Simulation summary

Task: estimate the DFT-r2SCAN result for Li₆NI₂Br (I4/m).
Answer: formation energy per atom -1.09 eV atom⁻¹

Q: What does DFT-r2SCAN give for Nb2AgC (P63/mmc)?
A: The density is 8.36 g/cm3, the energy above the convex hull of competing phases is 173 meV/atom and the D(EF) is 0.52 per eV per atom.

Q: What does DFT-r2SCAN give for MnTi₂O₄ (manganese titanium oxide) (Fd3̄m)?
A: The formation energy per atom is -2.82 eV atom⁻¹.

Task: estimate the DFT-r2SCAN result for BaHgZnSb₂ (barium mercury zinc antimonide) (Pnma).
Answer: density 7.07 g/cm3, energy above the convex hull of competing phases 21 meV/atom, cohesive energy 2.40 eV atom⁻¹ and D(EF) 0.037 per eV per atom